Computed values

AlN(0001), with NH2 on three in four of the top Al atoms and NH3 on the rest, reaction N-H* + Ru(acac)2(CO)2 → N-Ru(acac)(CO)2* + Hacac (Ru(acac)2(CO)2 = bis(acetylacetonato)dicarbonylruthenium), 1.00 nm² cell by r²SCAN+rVV10 (remark: the polar slab has an unscreened field) => length of the new Ru-N bond in the product 2.18 Å
β-phase Si₃N₄(0001) with surface group densities of 6.0 nm⁻² (NH₂) and 6.0 nm⁻² (NH), reaction N-H* + Ru(EtCp)2 → N-Ru(EtCp)* + EtCpH (first ligand exchange), 1.50 nm² cell by r²SCAN+rVV10 => length of the new Ru-N bond in the product 1.94 Å